Calculated properties

Task: estimate the ωB97M-V//r²SCAN+rVV10 result for the reaction Zr(CH3COO)2* + 2 F* → ZrF2(CH3COO)2(g) at the added Zr atom (originally bonded to 6 F) on β-ZrF₄(100) plus one ZrF₄ formula unit (1.54 nm² cell) (remark: not checked against measurements).
Answer: desorption energy of the etch product 3.22 eV

Task: estimate the RPBE//r²SCAN+rVV10 result for the reaction Cu(py)* + Br* → Cu vacancy + CuBr(py)(g) (py = pyridine) at a top Cu atom (originally bonded to 3 Br) on CuBr(110) slab (1.78 nm² cell) (remark: not checked against measurements; the whole slab distorted, so it may not be the real surface).
Answer: desorption energy of the etch product 0.13 eV

Q: What does r²SCAN+rVV10 give for the reaction Mg(CH3)2* → Mg vacancy + Mg(CH3)2(g) at a top Mg atom (originally bonded to 3 O and 3 F) on fluorinated MgO(111), with 13.1 F per nm² (1.22 nm² cell) (remark: not checked against measurements)?
A: The desorption energy of the etch product is 4.92 eV.

Q: What does HSE06-D3(BJ)//r²SCAN+rVV10 give for the reaction Ga(C2H5)* + 2 F* → Ga vacancy + GaF2(C2H5)(g) at a top Ga atom (originally bonded to 5 F) on amorphous GaF3 (1.39 nm² cell) (remark: not checked against measurements; one site of one small amorphous model)?
A: The desorption energy of the etch product is 3.05 eV.

Q: What does r²SCAN+rVV10 give for the reaction Co(CH3)2* → Co vacancy + Co(CH3)2(g) at a top Co atom (originally bonded to 5 F) on CoF₂(110) slab (1.25 nm² cell) (remark: not checked against measurements)?
A: The desorption energy of the etch product is 2.33 eV.

Task: estimate the RPBE//r²SCAN+rVV10 result for the reaction La(CF3COO)2* + Cl* → La vacancy + LaCl(CF3COO)2(g) at a top La atom (originally bonded to 8 Cl) on LaCl3(10-10) (1.96 nm² cell) (remark: not checked against measurements).
Answer: desorption energy of the etch product 1.82 eV

Q: What does RPBE//r²SCAN+rVV10 give for the reaction Hf(Me2amd)2* + 2 F* → HfF2(Me2amd)2(g) (Me2amd = N,N'-dimethylacetamidinate) at the added Hf atom (originally bonded to 6 F) on HfF4(100) with one added HfF4 unit (1.52 nm² cell) (remark: not checked against measurements)?
A: The desorption energy of the etch product is 0.16 eV.

Q: What does r²SCAN+rVV10 give for the reaction Sn(THF)2* + 4 F* → Sn vacancy + SnF4(THF)2(g) at a top Sn atom (originally bonded to 6 F) on SnF₄(001) slab (1.65 nm² cell) (remark: not checked against measurements; a state may be metastable)?
A: The desorption energy of the etch product is 4.20 eV.

Q: What does HSE06-D3(BJ)//r²SCAN+rVV10 give for the reaction Mg(dmae)2* → Mg vacancy + Mg(dmae)2(g) (dmae = 2-dimethylaminoethoxide) at a top Mg atom (originally bonded to 5 Cl) on MgCl₂(10-14) slab (1.56 nm² cell) (remark: not checked against measurements)?
A: The desorption energy of the etch product is 4.76 eV.

Q: What does rev-vdW-DF2//r²SCAN+rVV10 give for the reaction Mg(dmae)* + F* → Mg vacancy + MgF(dmae)(g) (dmae = 2-dimethylaminoethoxide) at a top Mg atom (originally bonded to 5 F) on MgF2(110) (1.58 nm² cell) (remark: not checked against measurements)?
A: The desorption energy of the etch product is 5.73 eV.

Q: What does rev-vdW-DF2//r²SCAN+rVV10 give for the reaction Al(OH)3* → Al vacancy + Al(OH)3(g) at a top Al atom (originally bonded to 3 F and 3 O) on surface-fluorinated α-Al₂O₃(0001), 10.2 F nm⁻² (in a rebuilt form of the surface, 1.37 nm² cell) (remark: not checked against measurements; a state may be metastable; the surface has many rebuilt forms, and lower ones may exist)?
A: The desorption energy of the etch product is 5.60 eV.

Q: What does rev-vdW-DF2//r²SCAN+rVV10 give for the reaction Sc(SCH3)2* + F* → Sc vacancy + ScF(SCH3)2(g) at a top Sc atom (originally bonded to 5 F) on 5-fold site on the ScF₃(100) surface (1.62 nm² cell) (remark: not checked against measurements; a state may be metastable; includes a rearrangement of the surface; the vacancy's form may be peculiar to r2SCAN+rVV10)?
A: The desorption energy of the etch product is 5.37 eV.

Task: estimate the rev-vdW-DF2//r²SCAN+rVV10 result for the reaction Hf(OiPr)3* + F* → Hf vacancy + HfF(OiPr)3(g) at a top Hf atom (originally bonded to 6 F; already out on the surface, 6.3 Å from its lattice site) on fluorinated m-HfO₂(-111) with 18.3 F/nm² (in a rebuilt form of the surface, 1.31 nm² cell) (remark: not checked against measurements; includes a rearrangement of the surface; the surface has many rebuilt forms, and lower ones may exist; the surface is metastable, as it has a lower form).
Answer: desorption energy of the etch product 2.90 eV

Q: What does r²SCAN+rVV10 give for the reaction La(OiPr)3* → La vacancy + La(OiPr)3(g) at a top La atom (originally bonded to 9 F) on LaF₃(0001) slab (1.33 nm² cell) (remark: not checked against measurements)?
A: The desorption energy of the etch product is 7.03 eV.

Q: What does ωB97M-V//r²SCAN+rVV10 give for the reaction Mn(NH2)2* → Mn vacancy + Mn(NH2)2(g) at a top Mn atom (originally bonded to 5 Cl) on MnCl2(10-14) (1.58 nm² cell) (remark: not checked against measurements)?
A: The desorption energy of the etch product is 3.84 eV.

Task: estimate the HSE06-D3(BJ)//r²SCAN+rVV10 result for the reaction In(N2H4)* + 3 F* → In vacancy + InF3(N2H4)(g) at a top In atom (originally bonded to 6 F) on InF3(01-12) (1.17 nm² cell) (remark: not checked against measurements).
Answer: desorption energy of the etch product 4.78 eV